Calculated properties

- NH2/NH-terminated β-Si3N4(0001) (6.0 NH2 nm⁻², 6.0 NH nm⁻²), gain peak (mostly the symmetric N-H stretch of weakly hydrogen-bonded NH2 bonded to Si) in the infrared difference spectrum (after less before, reacting groups only, field normal to the surface, 20 cm-1 line width) of the step N-H* + MoF6 → N-MoF5* + HF, 1.5 nm² cell: r2SCAN+rVV10 (remark: such values missed their lab check in r2SCAN+rVV10; the product may have lower forms) ν̃_harm 3485 cm^-1